DFT results

| crystal | space group | case | functional | remark | result |
|---|---|---|---|---|---|
| wurtzite AlN with 12.5% Zn and 12.5% Hf on the cation sublattice | - | stress-free, one quasi-random Al36Zn6Hf6N48 cell | HSE06 | - | longitudinal sound speed along c at open circuit 7.98 km/s |
| a-InGaZnO$_{4}$ (cooling rate 270 K/ps) | - | Ga atom (bonded to 4 O; 3.48 Å from the defect) at an O vacancy holding one H (charge -1; as H on metal; the missing O was bonded to 2 In and 1 Ga; nearest metals Zn at 1.7 Å, In at 2.0 Å, In at 2.5 Å, Zn at 3.0 Å and Ga at 3.5 Å) | r²SCAN | not checked against measurements; a learned potential made the glass; it may ionize in a larger cell; metals trap two of the electrons, and in HSE06 such forms are almost never as stable as charge +1; without the cell's charged background, about 0.2 eV higher per unit of positive charge; with the core hole its sign may differ | initial-state Ga 1s binding-energy shift (relative to its element's mean in the defect-free film) -0.04 eV; initial-state Ga 1s binding-energy shift (relative to the same atom without the defect) -0.04 eV |
| isolated Fe atom on defective free-standing ML 1H-MoS$_{2}$ (one V_S, upper S sublayer) | - | where it lands from above | r2SCAN+rVV10 | this method missed its lab check | height above the sheet's mid-plane 1.81 Å |
| Ge-H bond breaking on germanium with H2O as the attacking species (Ge(GeH$_{3}$)(OH)$_{2}$-H cluster, aq.) | - | 3 further explicit waters, in pure water, associative path | ωB97M-V/SMD//B3LYP-D4 | this method missed its lab check | Gibbs energy of the reactant complex relative to the separated reactants (25 °C) 12.5 kJ/mol; Gibbs energy of the intermediate relative to the separated reactants (adduct, 25 °C) 103.0 kJ/mol; Gibbs energy of the second transition state relative to the separated reactants (Ge-H breaks and H transfer, 25 °C) 148.1 kJ/mol; Gibbs energy of the product complex relative to the separated reactants (25 °C) -5.0 kJ/mol |
| ferroelectric lithium tantalate | R3c, No. 161 | interstitial As (As$_\text{i}$), in the growth that favours it most, with chemical potentials relative to the elements of 0 eV for As | r2SCAN with HSE06 band edges | a lower state may be missing; not checked against measurements | formation energy with Fermi level at valence band top (charge +4) -8.98 eV; formation energy with Fermi level at valence band top (charge +2) -2.25 eV; formation energy with Fermi level at valence band top (charge 0) 6.37 eV; formation energy with Fermi level at valence band top (charge -1) 10.20 eV; formation energy with Fermi level at valence band top (charge -2) 15.30 eV; formation energy with Fermi level at valence band top (charge -3) 19.26 eV |
| amorphous In-Ga-Zn oxide (In:Ga:Zn = 5:1:6) | - | In atom (bonded to 6 O; 2.50 Å from the defect) at interstitial H (charge +1; as a hydroxyl; nearest metals Zn at 2.3 Å, In at 2.4 Å, In at 2.5 Å, Zn at 2.6 Å and In at 3.0 Å) | r²SCAN | not checked against measurements; a learned potential made the glass; without the cell's charged background, about 0.2 eV higher per unit of positive charge; with the core hole its sign may differ | initial-state In 1s binding-energy shift (relative to its element's mean in the defect-free film) -0.05 eV; initial-state In 1s binding-energy shift (relative to the same atom without the defect) 0.35 eV |
| CH$_{3}$CH(CH$_{3}$)O/TiN(100), N/Ti-terminated surface | - | 1.07 nm² cell | rev-vdW-DF2 | the surface itself rearranges; at best metastable in rev-vdW-DF2; a forced packing, past saturation | work function (8.4 per nm²) 2.88 eV; mean Bader charge per adsorbate (8.4 per nm²) -0.54 e |
| polar orthorhombic Hf$_{0.5}$Zr$_{0.5}$O$_{2}$ (space group 29) with a cation-site Ce fraction of 6.25% | - | clamped to the polar phase's (001) plane at -3% biaxial strain, in its own lowest orientation, one quasi-random Hf15Zr15Ce2O64 cell | LDA | not checked against measurements | shortest edge of the pseudocubic cell 4.874 Å; middle edge of the pseudocubic cell 5.058 Å; longest edge of the pseudocubic cell 5.278 Å |
| interstitial O in amorphous In-Ga-Zn oxide (In:Ga:Zn = 1:1:4) | - | at a site where it rests at charge 0 as a peroxide ion, with O bonded to Zn at 2.02 Å, Zn at 2.06 Å, In at 2.62 Å, and O bonded to Zn at 2.03 Å, Zn at 2.05 Å, Zn at 2.10 Å, Fermi level at the conduction band minimum, against ½O2 | HSE06 | a learned potential made the glass; not checked against measurements, and a related check on crystals missed; one site in one model | formation energy (charge 0) 0.76 eV; formation energy (charge -2) -0.64 eV |
| freestanding (111)-oriented nonpolar Pbcn Hf$_{0.5}$Zr$_{0.5}$O$_{2}$ thin film with a thickness of 5 cation layers | - | indexed on a 4.9 × 5.7 × 5.2 Å cell, Hf and Zr in alternate planes, at +3% biaxial strain, bare | r2SCAN+rVV10 | not checked against measurements; it may have no barrier to the lower form; only metastable | effective coordination number in cation layer 1 (counted from the polarization's positive face) 4.7; effective coordination number in cation layer 2 (counted from the polarization's positive face) 5.8; effective coordination number in cation layer 3 (counted from the polarization's positive face) 5.8; effective coordination number in cation layer 4 (counted from the polarization's positive face) 5.8; effective coordination number in cation layer 5 (counted from the polarization's positive face) 4.7 |
| O at a (10$\bar{1}$1)[1$\bar{2}$10] STGB in hcp Ru | - | interstitial, 2.53 solute atoms per nm² | PBEsol + Landauer transport | the same calculation in r2SCAN missed its lab check on pure metals' clean boundaries; may not be converged | specific resistance added to the clean boundary's 0.234 fΩ m²; specific resistance 0.518 fΩ m²; mean electron reflection probability 45.6 %; Landauer conductance per area 0.8803 ×10¹⁵ S/m² |
| monoclinic (P21/c) Hf0.5Zr0.5O2 with Si on 6.25% of the cation sites | - | stress-free, one quasi-random Hf15Zr15Si2O64 cell | r²SCAN | - | mean static permittivity (at fixed strain) 18.2; lowest principal static permittivity (at fixed strain) 15.6; middle principal static permittivity (at fixed strain) 18.5; highest principal static permittivity (at fixed strain) 20.6 |
| monoclinic hafnium oxide | - | P-on-O substitution (PO), on the O site with 3 Hf neighbours at a mean 2.08 Å, net spin 1 μB at charge +6 and 0 μB at charge +5, in a metastable form at charge +5 | r²SCAN | it has rearranged away from the named sites; one charge is never the lowest (negative U); an unsure charge correction; one vibration describes it poorly; the host also self-traps holes; such barriers missed their lab check, and real ones can be far lower | classical capture barrier from the configuration-coordinate curves (hole capture at charge +5) 0.41 eV |
| gaseous ZrCl2I | - | name: dichloroiodozirconium | ωB97X-D3(BJ) | - | zero-point energy 0.079 eV |
| reactant complex of the gas-phase reaction Hf(N(CH3)2)3Cp + HOSiH2OSiH2OH → Hf(OSiH2OSiH2OH)(N(CH3)2)3 + CpH | - | singlet; path: proton relay through the neighboring OH; second reactant: a molecular model of a pair of neighbouring silanols; surface modeled: silica | ωB97X-D3(BJ) | - | entropy at 298 K and 1 bar relative to the separated reactants -251.6 J/(mol K); N-Si distance (additional bond between the two reactants) 1.96 Å; N-Si Mayer bond order (additional bond between the two reactants) 0.61; total Hirshfeld charge on the first reactant's atoms 0.14 e |
| gas-phase reaction GeH3(NEt2) → GeH3 + NEt2 | - | - | CCSD(T)//PBE0-D3(BJ) | not checked against measurements | bond dissociation enthalpy at 298 K 296.3 kJ/mol |